Relaxed structures from a DFT study of the N-terminated rock-salt TaN(111) / Si-terminated fluorite CoSi2(111) junction

They can include metastable forms and reference structures, such as a clean host or a free molecule. Learned potentials proposed many of the starting structures, and made any amorphous part.

The stack (Co36N52Si72Ta52), relaxed in r2SCAN under constraints:
212
Lattice="11.2426 0 0 -5.6213 9.7364 0 0 0 35" pbc="T T F"
Ta 1.73 0.499 6.5
Ta 9.945 1.248 6.5
Ta 6.919 1.997 6.5
Ta 3.892 2.746 6.5
Ta 0.865 3.495 6.5
Ta -2.162 4.244 6.5
Ta 6.054 4.993 6.5
Ta 3.027 5.742 6.5
Ta 0 6.491 6.5
Ta -3.027 7.24 6.5
Ta 5.189 7.989 6.5
Ta 2.162 8.738 6.5
Ta -0.865 9.487 6.5
N 6.486 0.25 7.764
N 3.459 0.999 7.764
N 0.432 1.748 7.764
N 8.648 2.497 7.764
N 5.621 3.245 7.764
N 2.594 3.994 7.764
N -0.432 4.743 7.764
N 7.783 5.492 7.764
N 4.756 6.241 7.764
N 1.73 6.99 7.764
N -1.297 7.739 7.764
N -4.324 8.488 7.764
N 3.892 9.237 7.764
Ta 0 0 9.028
Ta 8.216 0.749 9.028
Ta 5.189 1.498 9.028
Ta 2.162 2.247 9.028
Ta -0.865 2.996 9.028
Ta 7.351 3.745 9.028
Ta 4.324 4.494 9.028
Ta 1.297 5.243 9.028
Ta -1.73 5.992 9.028
Ta 6.486 6.741 9.028
Ta 3.459 7.49 9.028
Ta 0.432 8.238 9.028
Ta -2.594 8.987 9.028
N 1.73 0.499 10.292
N 9.945 1.248 10.292
N 6.919 1.997 10.292
N 3.892 2.746 10.292
N 0.865 3.495 10.292
N -2.162 4.244 10.292
N 6.054 4.993 10.292
N 3.027 5.742 10.292
N 0 6.491 10.292
N -3.027 7.24 10.292
N 5.189 7.989 10.292
N 2.162 8.738 10.292
N -0.865 9.487 10.292
Ta 6.486 0.25 11.555
Ta 3.459 0.999 11.555
Ta 0.432 1.748 11.555
Ta 8.648 2.497 11.555
Ta 5.621 3.245 11.555
Ta 2.594 3.994 11.555
Ta -0.432 4.743 11.555
Ta 7.783 5.492 11.555
Ta 4.756 6.241 11.555
Ta 1.73 6.99 11.555
Ta -1.297 7.739 11.555
Ta -4.324 8.488 11.555
Ta 3.892 9.237 11.555
N 0 0 12.819
N 8.216 0.749 12.819
N 5.189 1.498 12.819
N 2.162 2.247 12.819
N -0.865 2.996 12.819
N 7.351 3.745 12.819
N 4.324 4.494 12.819
N 1.297 5.243 12.819
N -1.73 5.992 12.819
N 6.486 6.741 12.819
N 3.459 7.49 12.819
N 0.432 8.238 12.819
N -2.594 8.987 12.819
Ta -0.864 9.518 13.972
Ta 9.967 1.229 14.059
Ta 6.054 5.037 14.067
Ta 3.128 5.81 14.123
Ta -0.034 6.557 14.077
Ta -2.973 7.25 14.087
Ta 2.092 8.675 14.094
Ta 1.606 0.616 14.175
Ta 0.814 3.328 14.151
Ta 5.174 7.808 14.185
Ta 3.672 2.971 14.291
Ta -1.908 4.264 14.256
Ta 6.896 2.041 14.544
N 6.467 0.192 15.008
N 8.72 2.533 15.025
N 5.499 3.297 15.024
N 3.462 1.055 15.133
N 7.888 5.464 15.194
N 1.712 6.997 15.188
N -1.227 7.864 15.245
N -4.304 8.46 15.231
N 3.798 9.146 15.166
N 2.386 4.208 15.41
N -0.228 4.819 15.372
N 0.3 1.691 15.474
N 4.784 6.094 15.465
Si 1.204 5.034 16.594
Si 3.35 8.685 16.841
Si 3.419 1.498 16.856
Si -2.891 5.242 16.924
Si -0.739 8.291 16.938
Si -0.616 1.966 16.995
Si 4.905 5.139 17.002
Si -4.314 8.389 17.007
Si 6.806 1.868 17.205
Co 1.453 7.217 17.155
Co 3.053 3.764 17.324
Co -0.82 4.214 17.314
Co 1.323 0.945 17.618
Co 4.927 7.331 17.63
Co 8.806 0.941 17.79
Co 6.675 4.061 17.824
Co -2.519 7.246 17.937
Co 5.072 0.591 17.978
Si -0.488 6.265 18.212
Si 1.398 9.327 18.171
Si 1.083 3.118 18.343
Si 8.662 3.119 18.333
Si 3.062 6.127 18.301
Si 4.865 2.86 18.41
Si 5.066 9.518 18.362
Si 6.737 6.252 18.452
Si -2.579 9.44 18.475
Si 1.199 7.339 19.739
Si 3.001 4.077 19.8
Si -0.778 4.164 19.784
Si 1.144 0.921 19.918
Si 4.857 7.379 19.913
Si 8.63 0.893 19.994
Si 6.723 4.147 20.038
Si 4.796 0.924 20.13
Si -2.685 7.416 20.118
Co -0.728 6.335 20.49
Co 1.086 9.501 20.476
Co 1.079 3.111 20.595
Co 8.638 3.075 20.636
Co 2.98 6.252 20.576
Co 4.876 9.549 20.638
Co 4.837 3.076 20.694
Co 6.715 6.303 20.713
Co -2.671 9.569 20.741
Si -0.739 1.984 21.449
Si 6.751 1.957 21.444
Si 1.098 5.243 21.445
Si 2.97 8.439 21.419
Si 2.932 2.025 21.464
Si -2.595 5.226 21.452
Si 4.831 5.228 21.465
Si -4.544 8.468 21.479
Si -0.744 8.45 21.466
Si 1.105 3.056 22.966
Si 4.853 3.056 22.966
Si 8.6 3.056 22.966
Si -0.769 6.301 22.966
Si 2.979 6.301 22.966
Si 6.727 6.301 22.966
Si -2.642 9.547 22.966
Si 1.105 9.547 22.966
Si 4.853 9.547 22.966
Co -0.769 1.974 23.74
Co 2.979 1.974 23.74
Co 6.727 1.974 23.74
Co -2.642 5.219 23.74
Co 1.105 5.219 23.74
Co 4.853 5.219 23.74
Co -4.516 8.465 23.74
Co -0.769 8.465 23.74
Co 2.979 8.465 23.74
Si 1.105 0.892 24.514
Si 4.853 0.892 24.514
Si 8.6 0.892 24.514
Si -0.769 4.138 24.514
Si 2.979 4.138 24.514
Si 6.727 4.138 24.514
Si -2.642 7.383 24.514
Si 1.105 7.383 24.514
Si 4.853 7.383 24.514
Si -0.769 1.974 26.042
Si 2.979 1.974 26.042
Si 6.727 1.974 26.042
Si -2.642 5.219 26.042
Si 1.105 5.219 26.042
Si 4.853 5.219 26.042
Si -4.516 8.465 26.042
Si -0.769 8.465 26.042
Si 2.979 8.465 26.042
Co 1.105 0.892 26.816
Co 4.853 0.892 26.816
Co 8.6 0.892 26.816
Co -0.769 4.138 26.816
Co 2.979 4.138 26.816
Co 6.727 4.138 26.816
Co -2.642 7.383 26.816
Co 1.105 7.383 26.816
Co 4.853 7.383 26.816
Si 1.105 3.056 27.59
Si 4.853 3.056 27.59
Si 8.6 3.056 27.59
Si -0.769 6.301 27.59
Si 2.979 6.301 27.59
Si 6.727 6.301 27.59
Si -2.642 9.547 27.59
Si 1.105 9.547 27.59
Si 4.853 9.547 27.59

The stack (Co36N52Si72Ta52), relaxed in r2SCAN under constraints:
212
Lattice="11.2426 0 0 -5.6213 9.7364 0 0 0 35" pbc="T T F"
Ta 1.73 0.499 6.5
Ta 9.945 1.248 6.5
Ta 6.919 1.997 6.5
Ta 3.892 2.746 6.5
Ta 0.865 3.495 6.5
Ta -2.162 4.244 6.5
Ta 6.054 4.993 6.5
Ta 3.027 5.742 6.5
Ta 0 6.491 6.5
Ta -3.027 7.24 6.5
Ta 5.189 7.989 6.5
Ta 2.162 8.738 6.5
Ta -0.865 9.487 6.5
N 6.486 0.25 7.764
N 3.459 0.999 7.764
N 0.432 1.748 7.764
N 8.648 2.497 7.764
N 5.621 3.245 7.764
N 2.594 3.994 7.764
N -0.432 4.743 7.764
N 7.783 5.492 7.764
N 4.756 6.241 7.764
N 1.73 6.99 7.764
N -1.297 7.739 7.764
N -4.324 8.488 7.764
N 3.892 9.237 7.764
Ta 0 0 9.028
Ta 8.216 0.749 9.028
Ta 5.189 1.498 9.028
Ta 2.162 2.247 9.028
Ta -0.865 2.996 9.028
Ta 7.351 3.745 9.028
Ta 4.324 4.494 9.028
Ta 1.297 5.243 9.028
Ta -1.73 5.992 9.028
Ta 6.486 6.741 9.028
Ta 3.459 7.49 9.028
Ta 0.432 8.238 9.028
Ta -2.594 8.987 9.028
N 1.73 0.499 10.292
N 9.945 1.248 10.292
N 6.919 1.997 10.292
N 3.892 2.746 10.292
N 0.865 3.495 10.292
N -2.162 4.244 10.292
N 6.054 4.993 10.292
N 3.027 5.742 10.292
N 0 6.491 10.292
N -3.027 7.24 10.292
N 5.189 7.989 10.292
N 2.162 8.738 10.292
N -0.865 9.487 10.292
Ta 6.486 0.25 11.555
Ta 3.459 0.999 11.555
Ta 0.432 1.748 11.555
Ta 8.648 2.497 11.555
Ta 5.621 3.245 11.555
Ta 2.594 3.994 11.555
Ta -0.432 4.743 11.555
Ta 7.783 5.492 11.555
Ta 4.756 6.241 11.555
Ta 1.73 6.99 11.555
Ta -1.297 7.739 11.555
Ta -4.324 8.488 11.555
Ta 3.892 9.237 11.555
N 0 0 12.819
N 8.216 0.749 12.819
N 5.189 1.498 12.819
N 2.162 2.247 12.819
N -0.865 2.996 12.819
N 7.351 3.745 12.819
N 4.324 4.494 12.819
N 1.297 5.243 12.819
N -1.73 5.992 12.819
N 6.486 6.741 12.819
N 3.459 7.49 12.819
N 0.432 8.238 12.819
N -2.594 8.987 12.819
Ta 3.894 2.766 13.987
Ta -2.143 4.227 14.047
Ta 1.806 0.525 14.102
Ta -0.054 6.308 14.135
Ta 5.192 8.023 14.072
Ta 2.305 8.783 14.127
Ta -0.935 9.554 14.07
Ta 9.907 1.063 14.19
Ta 6.822 1.753 14.233
Ta 0.744 3.609 14.173
Ta 2.842 5.959 14.27
Ta -2.787 7.257 14.254
Ta 6.046 4.994 14.522
N 5.622 3.151 15.002
N 7.855 5.531 15.025
N 4.661 6.274 15.015
N 2.592 4.072 15.143
N 0.445 1.726 15.228
N 8.559 2.425 15.156
N -4.218 8.467 15.193
N 6.409 0.024 15.329
N 3.529 1.124 15.284
N -1.099 7.792 15.349
N 1.539 7.153 15.375
N -0.568 4.694 15.469
N 3.945 9.099 15.479
Si 0.398 8.198 16.44
Si 8.121 2.048 16.851
Si 2.54 4.556 16.862
Si -3.739 8.281 16.921
Si 4.039 1.617 16.959
Si 0.439 1.699 17.004
Si -1.456 5.023 16.996
Si 4.059 8.19 17.025
Co 6.239 0.641 17.231
Si 5.969 4.936 17.2
Co 2.179 6.854 17.307
Co -1.619 7.296 17.284
Co 9.679 0.648 17.641
Co 0.465 3.982 17.627
Co 7.97 4.02 17.814
Co 5.831 7.118 17.843
Co 2.246 0.56 17.906
Co 4.219 3.668 17.954
Si 6.183 2.703 18.249
Si -1.331 9.328 18.235
Si -3.403 6.2 18.311
Si 0.242 6.18 18.33
Si 2.204 9.171 18.312
Si -1.405 2.836 18.38
Si 4.007 5.924 18.39
Si 2.2 2.75 18.467
Si -5.354 9.313 18.451
Si 5.982 0.668 19.758
Si 2.157 7.124 19.798
Si -1.602 7.217 19.774
Si 9.642 0.688 19.923
Si 0.311 3.964 19.921
Si 7.795 3.93 20.018
Si 2.115 0.715 20.097
Si 3.97 3.964 20.119
Si 5.892 7.197 20.051
Co 5.88 2.819 20.54
Co -1.553 9.373 20.515
Co -3.432 6.124 20.622
Co 0.246 6.151 20.594
Co 2.144 9.293 20.584
Co -1.576 2.854 20.651
Co 2.123 2.871 20.733
Co 4 6.122 20.682
Co -5.358 9.353 20.713
Si 7.765 1.741 21.431
Si 0.254 1.778 21.482
Si 4.042 1.756 21.47
Si -1.572 5.03 21.453
Si 5.917 5.012 21.45
Si 2.103 5.063 21.464
Si -3.425 8.273 21.455
Si 0.27 8.279 21.453
Si 4 8.274 21.468
Si -1.598 2.854 22.97
Si 2.149 2.854 22.97
Si 5.897 2.854 22.97
Si -3.472 6.099 22.97
Si 0.275 6.099 22.97
Si 4.023 6.099 22.97
Si -5.346 9.345 22.97
Si -1.598 9.345 22.97
Si 2.149 9.345 22.97
Co 0.275 1.772 23.744
Co 4.023 1.772 23.744
Co 7.771 1.772 23.744
Co -1.598 5.017 23.744
Co 2.149 5.017 23.744
Co 5.897 5.017 23.744
Co -3.472 8.263 23.744
Co 0.275 8.263 23.744
Co 4.023 8.263 23.744
Si 2.149 0.69 24.518
Si 5.897 0.69 24.518
Si 9.644 0.69 24.518
Si 0.275 3.936 24.518
Si 4.023 3.936 24.518
Si 7.771 3.936 24.518
Si -1.598 7.181 24.518
Si 2.149 7.181 24.518
Si 5.897 7.181 24.518
Si 0.275 1.772 26.046
Si 4.023 1.772 26.046
Si 7.771 1.772 26.046
Si -1.598 5.017 26.046
Si 2.149 5.017 26.046
Si 5.897 5.017 26.046
Si -3.472 8.263 26.046
Si 0.275 8.263 26.046
Si 4.023 8.263 26.046
Co 2.149 0.69 26.82
Co 5.897 0.69 26.82
Co 9.644 0.69 26.82
Co 0.275 3.936 26.82
Co 4.023 3.936 26.82
Co 7.771 3.936 26.82
Co -1.598 7.181 26.82
Co 2.149 7.181 26.82
Co 5.897 7.181 26.82
Si -1.598 2.854 27.594
Si 2.149 2.854 27.594
Si 5.897 2.854 27.594
Si -3.472 6.099 27.594
Si 0.275 6.099 27.594
Si 4.023 6.099 27.594
Si -5.346 9.345 27.594
Si -1.598 9.345 27.594
Si 2.149 9.345 27.594

The stack (Co37N52Si74Ta52), relaxed in r2SCAN under constraints:
215
Lattice="11.2426 0 0 -5.6213 9.7364 0 0 0 35" pbc="T T F"
Ta 1.73 0.499 6.5
Ta 9.945 1.248 6.5
Ta 6.919 1.997 6.5
Ta 3.892 2.746 6.5
Ta 0.865 3.495 6.5
Ta -2.162 4.244 6.5
Ta 6.054 4.993 6.5
Ta 3.027 5.742 6.5
Ta 0 6.491 6.5
Ta -3.027 7.24 6.5
Ta 5.189 7.989 6.5
Ta 2.162 8.738 6.5
Ta -0.865 9.487 6.5
N 6.486 0.25 7.764
N 3.459 0.999 7.764
N 0.432 1.748 7.764
N 8.648 2.497 7.764
N 5.621 3.245 7.764
N 2.594 3.994 7.764
N -0.432 4.743 7.764
N 7.783 5.492 7.764
N 4.756 6.241 7.764
N 1.73 6.99 7.764
N -1.297 7.739 7.764
N -4.324 8.488 7.764
N 3.892 9.237 7.764
Ta 0 0 9.028
Ta 8.216 0.749 9.028
Ta 5.189 1.498 9.028
Ta 2.162 2.247 9.028
Ta -0.865 2.996 9.028
Ta 7.351 3.745 9.028
Ta 4.324 4.494 9.028
Ta 1.297 5.243 9.028
Ta -1.73 5.992 9.028
Ta 6.486 6.741 9.028
Ta 3.459 7.49 9.028
Ta 0.432 8.238 9.028
Ta -2.594 8.987 9.028
N 1.73 0.499 10.292
N 9.945 1.248 10.292
N 6.919 1.997 10.292
N 3.892 2.746 10.292
N 0.865 3.495 10.292
N -2.162 4.244 10.292
N 6.054 4.993 10.292
N 3.027 5.742 10.292
N 0 6.491 10.292
N -3.027 7.24 10.292
N 5.189 7.989 10.292
N 2.162 8.738 10.292
N -0.865 9.487 10.292
Ta 6.486 0.25 11.555
Ta 3.459 0.999 11.555
Ta 0.432 1.748 11.555
Ta 8.648 2.497 11.555
Ta 5.621 3.245 11.555
Ta 2.594 3.994 11.555
Ta -0.432 4.743 11.555
Ta 7.783 5.492 11.555
Ta 4.756 6.241 11.555
Ta 1.73 6.99 11.555
Ta -1.297 7.739 11.555
Ta -4.324 8.488 11.555
Ta 3.892 9.237 11.555
N 0 0 12.819
N 8.216 0.749 12.819
N 5.189 1.498 12.819
N 2.162 2.247 12.819
N -0.865 2.996 12.819
N 7.351 3.745 12.819
N 4.324 4.494 12.819
N 1.297 5.243 12.819
N -1.73 5.992 12.819
N 6.486 6.741 12.819
N 3.459 7.49 12.819
N 0.432 8.238 12.819
N -2.594 8.987 12.819
Ta 9.942 1.278 13.925
Ta 6.903 1.991 13.942
Ta 1.707 0.449 14.064
Ta 3.815 2.782 14.128
Ta 0.918 3.554 14.077
Ta -0.057 6.544 14.119
Ta -0.976 9.529 14.114
Ta -1.894 4.365 14.18
Ta 6.036 5.005 14.169
Ta 3.151 5.707 14.164
Ta -2.975 7.236 14.158
Ta 5.193 7.644 14.228
Ta 2.165 8.821 14.205
N 6.404 0.24 15.044
N 8.631 2.565 15.023
N 4.042 9.235 15.017
N 0.344 1.824 15.133
N 5.56 3.02 15.197
N 1.819 7.013 15.175
N 3.292 1.076 15.28
N 2.599 3.96 15.303
N 7.884 5.431 15.252
N -4.356 8.454 15.272
N -0.146 4.848 15.353
N -1.232 7.829 15.356
N 4.701 5.971 15.593
Si 8.262 2.576 16.735
Si 3.675 9.217 16.72
Co 7.168 0.245 16.764
Si -0.202 1.89 16.787
Si 5.886 2.183 16.777
Si 2.026 7.577 16.843
Si 2.914 1.488 17.037
Si 8.135 5.157 17.029
Si 0.468 4.863 17.074
Si 4.646 5.034 17.148
Si -4.568 8.367 17.081
Si -1.103 8.058 17.178
Co 2.662 3.872 17.417
Co 4.483 7.288 17.663
Co -1.2 3.615 17.93
Co 4.766 0.609 17.957
Co 9.345 1.174 18.034
Co 6.489 3.925 18.002
Co 1.006 0.693 18.116
Co -2.968 7.138 18.115
Co 0.613 6.861 18.261
Si -1.277 5.786 18.623
Si 2.74 5.99 18.637
Si 6.351 6.124 18.61
Si 4.536 2.817 18.693
Si 0.912 2.892 18.735
Si 0.847 9.134 18.746
Si -2.742 9.312 18.732
Si 4.89 9.189 18.831
Si 8.26 2.902 19.059
Si 4.728 0.67 20.247
Si 2.769 3.918 20.153
Si 4.623 7.158 20.167
Si 8.497 0.708 20.263
Si -0.996 3.883 20.278
Si 6.481 3.956 20.313
Si -2.79 7.21 20.342
Si 1.003 0.684 20.367
Si 1 7.211 20.417
Co -0.892 6.08 20.925
Co 6.526 6.136 20.945
Co 0.917 2.885 20.997
Co 4.611 2.854 20.972
Co 2.846 6.046 20.951
Co 4.715 9.299 21.043
Co 1.025 9.377 21.011
Co -2.749 9.354 21.069
Co 8.374 2.871 21.177
Si -0.937 1.754 21.817
Si 2.793 1.789 21.825
Si 6.492 1.778 21.82
Si 0.959 5.012 21.833
Si 4.685 5.005 21.829
Si -2.817 5.065 21.813
Si 2.852 8.227 21.819
Si -4.648 8.258 21.827
Si -0.881 8.261 21.814
Si 0.942 2.85 23.34
Si 4.689 2.85 23.34
Si 8.437 2.85 23.34
Si -0.932 6.096 23.34
Si 2.816 6.096 23.34
Si 6.563 6.096 23.34
Si -2.806 9.341 23.34
Si 0.942 9.341 23.34
Si 4.689 9.341 23.34
Co -0.932 1.768 24.114
Co 2.816 1.768 24.114
Co 6.563 1.768 24.114
Co -2.806 5.014 24.114
Co 0.942 5.014 24.114
Co 4.689 5.014 24.114
Co -4.679 8.259 24.114
Co -0.932 8.259 24.114
Co 2.816 8.259 24.114
Si 0.942 0.686 24.888
Si 4.689 0.686 24.888
Si 8.437 0.686 24.888
Si -0.932 3.932 24.888
Si 2.816 3.932 24.888
Si 6.563 3.932 24.888
Si -2.806 7.177 24.888
Si 0.942 7.177 24.888
Si 4.689 7.177 24.888
Si -0.932 1.768 26.416
Si 2.816 1.768 26.416
Si 6.563 1.768 26.416
Si -2.806 5.014 26.416
Si 0.942 5.014 26.416
Si 4.689 5.014 26.416
Si -4.679 8.259 26.416
Si -0.932 8.259 26.416
Si 2.816 8.259 26.416
Co 0.942 0.686 27.19
Co 4.689 0.686 27.19
Co 8.437 0.686 27.19
Co -0.932 3.932 27.19
Co 2.816 3.932 27.19
Co 6.563 3.932 27.19
Co -2.806 7.177 27.19
Co 0.942 7.177 27.19
Co 4.689 7.177 27.19
Si 0.942 2.85 27.964
Si 4.689 2.85 27.964
Si 8.437 2.85 27.964
Si -0.932 6.096 27.964
Si 2.816 6.096 27.964
Si 6.563 6.096 27.964
Si -2.806 9.341 27.964
Si 0.942 9.341 27.964
Si 4.689 9.341 27.964

The stack (Co37N52Si74Ta52), relaxed in r2SCAN under constraints:
215
Lattice="11.2426 0 0 -5.6213 9.7364 0 0 0 35" pbc="T T F"
Ta 1.73 0.499 6.5
Ta 9.945 1.248 6.5
Ta 6.919 1.997 6.5
Ta 3.892 2.746 6.5
Ta 0.865 3.495 6.5
Ta -2.162 4.244 6.5
Ta 6.054 4.993 6.5
Ta 3.027 5.742 6.5
Ta 0 6.491 6.5
Ta -3.027 7.24 6.5
Ta 5.189 7.989 6.5
Ta 2.162 8.738 6.5
Ta -0.865 9.487 6.5
N 6.486 0.25 7.764
N 3.459 0.999 7.764
N 0.432 1.748 7.764
N 8.648 2.497 7.764
N 5.621 3.245 7.764
N 2.594 3.994 7.764
N -0.432 4.743 7.764
N 7.783 5.492 7.764
N 4.756 6.241 7.764
N 1.73 6.99 7.764
N -1.297 7.739 7.764
N -4.324 8.488 7.764
N 3.892 9.237 7.764
Ta 0 0 9.028
Ta 8.216 0.749 9.028
Ta 5.189 1.498 9.028
Ta 2.162 2.247 9.028
Ta -0.865 2.996 9.028
Ta 7.351 3.745 9.028
Ta 4.324 4.494 9.028
Ta 1.297 5.243 9.028
Ta -1.73 5.992 9.028
Ta 6.486 6.741 9.028
Ta 3.459 7.49 9.028
Ta 0.432 8.238 9.028
Ta -2.594 8.987 9.028
N 1.73 0.499 10.292
N 9.945 1.248 10.292
N 6.919 1.997 10.292
N 3.892 2.746 10.292
N 0.865 3.495 10.292
N -2.162 4.244 10.292
N 6.054 4.993 10.292
N 3.027 5.742 10.292
N 0 6.491 10.292
N -3.027 7.24 10.292
N 5.189 7.989 10.292
N 2.162 8.738 10.292
N -0.865 9.487 10.292
Ta 6.486 0.25 11.555
Ta 3.459 0.999 11.555
Ta 0.432 1.748 11.555
Ta 8.648 2.497 11.555
Ta 5.621 3.245 11.555
Ta 2.594 3.994 11.555
Ta -0.432 4.743 11.555
Ta 7.783 5.492 11.555
Ta 4.756 6.241 11.555
Ta 1.73 6.99 11.555
Ta -1.297 7.739 11.555
Ta -4.324 8.488 11.555
Ta 3.892 9.237 11.555
N 0 0 12.819
N 8.216 0.749 12.819
N 5.189 1.498 12.819
N 2.162 2.247 12.819
N -0.865 2.996 12.819
N 7.351 3.745 12.819
N 4.324 4.494 12.819
N 1.297 5.243 12.819
N -1.73 5.992 12.819
N 6.486 6.741 12.819
N 3.459 7.49 12.819
N 0.432 8.238 12.819
N -2.594 8.987 12.819
Ta 3.88 2.722 13.973
Ta 0.789 3.526 14.03
Ta 3.035 5.746 14.009
Ta 1.678 0.581 14.078
Ta 9.969 1.238 14.095
Ta 6.911 2.021 14.075
Ta -2.239 4.186 14.072
Ta 6.105 4.951 14.129
Ta 0.105 6.503 14.088
Ta -3.08 7.235 14.102
Ta 5.352 8.071 14.124
Ta 2.18 8.623 14.071
Ta -0.822 9.548 14.252
N 3.465 1.051 15.088
N 2.552 3.958 15.09
N 7.773 5.51 15.097
N 6.637 0.191 15.198
N 5.515 3.27 15.226
N -0.555 4.788 15.186
N 4.829 6.289 15.166
N -1.25 7.673 15.172
N 3.916 9.212 15.228
N 0.402 1.853 15.271
N 8.621 2.466 15.265
N 1.792 6.816 15.318
N -4.163 8.631 15.294
Co 4.164 0.495 16.811
Si 2.438 3.782 16.836
Si 4.896 3.032 16.909
Si -1.108 5.002 16.861
Si 5.145 6.4 16.898
Si -1.362 8.05 16.915
Si 3.933 9.134 17.026
Si -3.65 9.188 16.978
Si 0.804 9.69 16.985
Si 0.469 2.248 17.061
Si 8.446 2.397 17.073
Si 2.108 6.327 17.07
Co 8.114 4.505 17.99
Co 4.02 4.902 18.02
Co 2.441 1.684 18.054
Co 6.386 1.938 18.098
Co 0.672 4.708 18.095
Co 5.831 8.207 18.08
Co 10.051 1.275 18.193
Co 2.161 8.243 18.163
Co -1.601 6.53 18.388
Si -3.763 6.771 18.604
Si 8.027 0.581 18.94
Si 4.434 0.833 18.931
Si -1.213 3.504 18.879
Si 6.037 4.024 18.898
Si 0.555 6.889 18.925
Si 0.734 0.517 18.977
Si 4.001 7.071 18.954
Si 2.411 3.662 19.182
Si 8.099 4.723 20.324
Si 2.492 1.539 20.435
Si 6.232 1.662 20.414
Si 4.254 4.867 20.4
Si -1.277 7.985 20.355
Si 6.14 8.038 20.385
Si 9.981 1.504 20.474
Si 0.583 4.773 20.45
Si 2.361 8.118 20.455
Co -3.162 6.905 20.929
Co 4.379 0.406 21.093
Co 0.648 0.444 21.232
Co 8.047 0.522 21.229
Co -1.304 3.689 21.175
Co 6.155 3.807 21.186
Co 0.576 6.944 21.219
Co 4.266 7.005 21.208
Co 2.471 3.685 21.313
Si -3.117 9.055 21.941
Si 0.565 2.62 21.99
Si 4.356 2.589 21.987
Si 8.038 2.69 21.975
Si -1.333 5.871 21.964
Si 2.436 5.879 21.996
Si 6.202 5.952 21.95
Si 0.579 9.112 21.991
Si 4.323 9.155 21.98
Si 0.569 0.474 23.501
Si 4.317 0.474 23.501
Si 8.065 0.474 23.501
Si -1.304 3.719 23.501
Si 2.443 3.719 23.501
Si 6.191 3.719 23.501
Si -3.178 6.965 23.501
Si 0.569 6.965 23.501
Si 4.317 6.965 23.501
Co 0.569 2.638 24.275
Co 4.317 2.638 24.275
Co 8.065 2.638 24.275
Co -1.304 5.883 24.275
Co 2.443 5.883 24.275
Co 6.191 5.883 24.275
Co -3.178 9.129 24.275
Co 0.569 9.129 24.275
Co 4.317 9.129 24.275
Si 2.443 1.556 25.049
Si 6.191 1.556 25.049
Si 9.938 1.556 25.049
Si 0.569 4.801 25.049
Si 4.317 4.801 25.049
Si 8.065 4.801 25.049
Si -1.304 8.047 25.049
Si 2.443 8.047 25.049
Si 6.191 8.047 25.049
Si 0.569 2.638 26.577
Si 4.317 2.638 26.577
Si 8.065 2.638 26.577
Si -1.304 5.883 26.577
Si 2.443 5.883 26.577
Si 6.191 5.883 26.577
Si -3.178 9.129 26.577
Si 0.569 9.129 26.577
Si 4.317 9.129 26.577
Co 2.443 1.556 27.351
Co 6.191 1.556 27.351
Co 9.938 1.556 27.351
Co 0.569 4.801 27.351
Co 4.317 4.801 27.351
Co 8.065 4.801 27.351
Co -1.304 8.047 27.351
Co 2.443 8.047 27.351
Co 6.191 8.047 27.351
Si 0.569 0.474 28.125
Si 4.317 0.474 28.125
Si 8.065 0.474 28.125
Si -1.304 3.719 28.125
Si 2.443 3.719 28.125
Si 6.191 3.719 28.125
Si -3.178 6.965 28.125
Si 0.569 6.965 28.125
Si 4.317 6.965 28.125
